crystal  space group  system  functional  remark  result
Nb  Im-3m  cleavage through a sheet of interstitial H in the (110) plane, 3.24 H per nm² or 1 per 4 primitive cells of the plane, neutral cell, cut between atomic planes 2.34 Å apart  PBEsol on rescaled r2SCAN geometries  not checked against measurements  rigid ΔW_sep per H atom (doped minus pure crystal) -0.13 eV; ideal cleavage strength (rigid separation, estimated at the opening where the r2SCAN stress peaks) 28.7 GPa; estimated change in peak cohesive stress (σ_max − σ_max,pure)/σ_max,pure at the r2SCAN peak-traction opening 7.3 %
iridium  #225  cleavage through a sheet of interstitial H in the (111) plane, H areal density 31.27 nm⁻², i.e. 2 per 2D primitive cell, uncharged cell, interlayer spacing 2.22 Å at the cut  r2SCAN  not checked against measurements; the guests by themselves already part the crystal  rigid ΔW_sep per H atom (doped minus pure crystal) -0.99 eV; critical cleavage stress σ_c for rigid separation 1.13 GPa; relative change in peak traction with respect to the pure crystal -97.3 %
rhodium metal  #225  cleavage through a sheet of interstitial H in the (111) plane, H areal density 15.99 nm⁻², i.e. 1 per 2D primitive cell, uncharged cell, interlayer spacing 2.19 Å at the cut  RPBE on rescaled r2SCAN geometries  not checked against measurements  rigid ΔW_sep per H atom (doped minus pure crystal) -0.50 eV; ideal cleavage strength (rigid separation, estimated at the opening where the r2SCAN stress peaks) 23.2 GPa; estimated change in peak cohesive stress (σ_max − σ_max,pure)/σ_max,pure at the r2SCAN peak-traction opening -21.5 %